Simulation summary

Ni2In-type Rb2S by HSE => calculated min. direct gap 3.12 eV